First-principles data

crystal & space group & system & theory & remark & result \\
\hline
ordered Ga$_{0.125}$Al$_{0.875}$N & Cm & platinum substitutional on aluminum, alloy with ordered site occupancy, 2a crystallographic site with 4 adjacent nitrogen atoms, 1.90 Å away on average & G0W0@r²SCAN + r²SCAN relaxation energies & spin-orbit coupling matters here, and is left out; less sure for a partly filled d or f shell; a charge may not be stable; an unsure finite-size correction; the host's gap may be too narrow; not converged with the cell's size; not checked against measurements & (+3/+2) charge transition level above the VBM 0.07 eV \\
Os-for-W substitution in a freestanding 2H-phase WSe$_2$ monolayer & - & - & r²SCAN+rVV10 & a lower bound, as the guest's own compounds aren't counted; not checked against measurements & formation energy of the neutral defect (W-rich, Os from hcp Os) 2.65 eV; formation energy of the neutral defect (Se-rich, Os from hcp Os) 1.03 eV \\
Si(110) surface with all other surface sites capped by H & - & reaction GeH4(g) → GeH3* + H* (dissociative adsorption) at two bonded surface atoms (bare Si and bare Si), 1.25 nm² simulation cell & HSE06-D3(BJ)//r²SCAN+rVV10 & not checked against measurements & adsorption energy before reaction, E(adsorbed) − E(separated) -0.49 eV; ΔE$_{rxn}$ from the separated reactants to the product -2.58 eV \\
β′-AuZn & - & at the r2SCAN equilibrium geometry & r²SCAN + Boltzmann transport with a constant mean free path & this method missed its lab check; the lattice has imaginary phonons at 295 K in one or more functionals & ordinary Hall coefficient R$_0$ in the weak-field limit at 295 K (negative for electron-like carriers) 0.426 ×10⁻¹⁰ m³/C \\
Si–H oxidation reaction between SiF$_3$-H and H$_2$O$_2$ in water & - & reactants plus 3 explicit H2O, etchant conc. 1 M, multistep oxidative route & DLPNO-CCSD(T)/CBS//B3LYP-D4 plus ωB97M-V/SMD solvation & this method missed its lab check; the change with temperature is unreliable & log10 of the pseudo-first-order Eyring rate constant per bond in s⁻¹ at 80 °C and 1 mol/L etchant -0.3 \\
Si(110), with one H on each top Si atom versus amorphous SiO2 with 4.1 OH per nm² & - & initial uptake of SiH3Cl with no inhibitor, precursor gas at 10 Pa & transition-state theory on ωB97M-V//r²SCAN+rVV10 (no better than guessing on published processes) & r2SCAN+rVV10 missed its lab check on sticking probabilities; first steps on ideal surfaces, not a film's selectivity; one patch of a glass that a learned potential made; the limits are for a further step that takes 1 s or no time; the slab has a lower form; this approach missed its lab check on selectivity & lower limit of log10 of the uptake rate on H-terminated Si(110) over that on SiO2 (400 °C) -12.3; lower limit of log10 of the uptake rate on H-terminated Si(110) over that on SiO2 (500 °C) -10.6; lower limit of log10 of the uptake rate on H-terminated Si(110) over that on SiO2 (600 °C) -9.3; upper limit of log10 of the uptake rate on H-terminated Si(110) over that on SiO2 (400 °C) -9.1; upper limit of log10 of the uptake rate on H-terminated Si(110) over that on SiO2 (500 °C) -7.9; upper limit of log10 of the uptake rate on H-terminated Si(110) over that on SiO2 (600 °C) -6.9 \\
amorphous InGaZnO_x (In/Ga/Zn molar ratio 4/2/3) & - & Ga atom (bonded to 4 O at 1.81 to 1.92 Å) (the lower in coupling of 2 such), quenched sample no. 4, free of defects & r²SCAN with semicore states & such values missed their lab check; a learned potential made the glass & ⁷¹Ga quadrupolar coupling constant C_Q 20.1 MHz \\
substitutional CO on the Te site in a freestanding 2H-MoTe$_2$ monolayer & - & - & r²SCAN+rVV10 & such values missed their lab check & (+1/0) charge transition level above the VBM -0.16 eV; (+1/0) charge transition level below the CBM 1.33 eV; (+1/0) charge transition level relative to the vacuum level -5.23 eV; (0/−1) charge transition level above the VBM 0.90 eV; (0/−1) charge transition level below the CBM 0.27 eV; (0/-1) charge transition level relative to the vacuum level -4.18 eV \\
a-InGaZnO$_4$ at a low density of 4.75 g/cm³ & - & O atom (bonded to 1 In, 1 Ga and 2 Zn; 3.44 Å from the defect) at an O vacancy holding one H (charge +1; as H on metal; the missing O was bonded to 2 In and 1 Ga; nearest metals Ga at 1.9 Å, In at 2.4 Å, In at 2.9 Å, Zn at 3.3 Å and Zn at 4.0 Å) & HSE06 on r²SCAN geometries & such values missed their lab check; a learned potential made the glass & ¹⁷O C_Q -1.71 MHz \\
free-standing (110)-cut membrane of rutile-structured TiO$_2$ (P42/mnm) comprising 4 cationic layers & - & 2×1 slab model with a 38 Å² cross section, 1 H$_2$O added to each of its two faces & r²SCAN+rVV10 & not checked against measurements; these methods wrongly put other TiO2 phases below rutile & total energy referenced to the bulk P42/mnm rutile phase and isolated H$_2$O molecules (T = 0 K) 122.7 meV per cation \\
gaseous NiH & - & name: nickel monohydride & B2GP-PLYP-D3(BJ)//ωB97X-D3(BJ) & not checked against measurements; spin-contaminated; a ground state's spin is unsure & AEA 0.38 eV \\
a free-standing (-111) film of 3 cation layers cut from monoclinic (P21/c) Hf0.5Zr0.5O2 & - & Hf and Zr in alternate planes, with 4 H2O taken up on each face per 44 Å² cell & r²SCAN on r²SCAN+rVV10 geometries & the same calculation in r2SCAN+rVV10 missed its lab check & surface energy (mean of both faces, relative to the crystal and free H2O at 0 K) -0.4 J/m²; energy of adsorption on the initially bare film, per H$_2$O (negative when energetically favoured) -1.112 eV \\
electron-attachment-induced cleavage of vapor-phase MnO$_3$Cl into neutral MnO$_3$ and the atomic chlorine anion & - & - & PBE0-D3(BJ)//ωB97X-D3(BJ) & not checked against measurements; the double hybrid and the other functionals disagree & thermochemical onset at 0 K -1.22 eV \\
β-Si$_3$N$_4$(0001) surface terminated with 6.0 NH$_2$ and 6.0 NH per nm² & - & band of the Mo-C stretch of C bonded to Mo and O (the lower in wavenumber of 2 such; one mode per cell) at the reacting site after the step Mo(CO)6 → Mo(CO)5* + CO, slab model with a cell area of 1.5 nm² & GGA-PBEsol & not checked against measurements; the product may have lower forms & out-of-plane IR intensity per cell 1.1 km/mol \\
gaseous 1,2,4,5-C6H2F4 & - & name: 1,2,4,5-tetrafluorobenzene & binary-encounter-Bethe (BEB) theory on Hartree-Fock orbitals with an ωB97M-V threshold & not checked against measurements & total EI cross section (70 eV) 12.5 Å²; total EI cross section (100 eV) 13.1 Å²; total EI cross section (200 eV) 11.5 Å²; total EI cross section (500 eV) 7.35 Å²; total EI cross section (1000 eV) 4.62 Å² \\
the reaction SiCl* → Cl* + Si* on W(110) & - & - & rev-vdW-DF2 & this method missed its lab check; the saddle is mainly another motion than the bond's breaking & forward barrier E$_a$,fwd, referenced to the adsorbed reactant 0.40 eV \\
wurtzite Al$_{0.75}$Sc$_{0.25}$N in which Ti replaces 8.33% of the cations and C replaces 8.33% of the anions & - & unstressed single-domain crystal, disorder represented by a single Al$_{32}$Sc$_{12}$Ti$_4$C$_4$N$_{44}$ quasirandom cell & r²SCAN & the same calculation in r2SCAN+rVV10 missed its lab check & piezoelectric coefficient d$_{33}$ 19.2 pm/V; piezoelectric coefficient d$_{31}$ -6.8 pm/V; piezoelectric coefficient d$_{15}$ -1.8 pm/V; effective piezoelectric coefficient d33,f of a clamped film along c 11.32 pm/V \\
gas-phase dissociative electron attachment e⁻ + NbMe3 → NbMe2 + CH3⁻ & - & - & r²SCAN-D4//ωB97X-D3(BJ) & not checked against measurements & thermochemical onset at 0 K 2.76 eV \\
gaseous SnH3(OSiMe3)⁻ & - & doublet, anion of: trihydrido(trimethylsiloxo)tin & ωB97X-D3(BJ) & - & distance from the Sn centre to the nearest ligand H atom 1.751 Å; largest Sn–H separation between centre and ligand 1.850 Å; interatomic distance d(Sn-O) 2.193 Å; min ∠H-Sn-H 97 °; max. bond angle H-Sn-H 104 °; smallest H–Sn–O bond angle 92 ° \\
reaction [Ca(H$_2$PO$_4$)(H$_2$O)$_7$]⁺(aq) ⇌ [Ca(HPO$_4$)(H$_2$O)$_7$](aq) + H⁺(aq) & - & ligand, in any protonation state: phosphate & ωB97M-V/SMD//B3LYP-D4 with no outer waters and a literature proton hydration energy & this method missed its lab check; the method's mean absolute error on like measurements is 4.1 log units & ionisation constant pKa at 25 °C 5.2; ΔG° of reaction at 25 °C 29.6 kJ/mol \\
a shorted capacitor of wurtzite Al0.67Sc0.33N (0001) between Pt(001) electrodes & - & 8 cation planes thick, ordered alloy with zigzag chains of the rarer cation, fcc Pt strained to fit the film, abrupt single-domain model, at the interface that the polarization points toward & r²SCAN+rVV10 & not checked against measurements; the electrode is strained by up to 5.8% & interfacial N–Pt contact density (N in the film, Pt in the electrode) 2.4 per nm²; min. contact length (film N to electrode Pt) 2.33 Å; mean interfacial bond length between film N and electrode Pt 2.36 Å; interfacial Al–Pt contact density (Al in the film, Pt in the electrode) 14.5 per nm²; min. contact length (film Al to electrode Pt) 2.52 Å; mean interfacial bond length between film Al and electrode Pt 2.68 Å \\
reaction Rh(C2H4)2Cp(g) + SiHCl3(g) + 3/2 H2(g) → RhSi(s) + CpH(g) + 2 C2H4(g) + 3 HCl(g) & - & - & ωB97M-V with measured sublimation enthalpies and rev-vdW-DF2's formation energy of the solid & this method missed its lab check & Δ$_r$H(298 K) 0.42 eV \\
Mo Σ5 (001) twist GB (bcc) with Mg & - & 0.99 nm² per solute atom & r²SCAN & not checked against measurements & energy change on moving the solute from a substitutional site in bulk Mo to its most stable site on either fracture surface -2.15 eV \\
amorphous In2O3 & - & O atom (bonded to 3 In; 3.22 Å from the defect) at interstitial H (charge +1; as a hydroxyl; nearest metals In at 2.5 Å, In at 2.6 Å, In at 2.9 Å, In at 3.1 Å and In at 3.3 Å) & HSE06 on r²SCAN geometries & such values missed their lab check; a learned potential made the glass; the structure isn't a minimum in HSE06 & ¹⁷O C_Q 5.51 MHz \\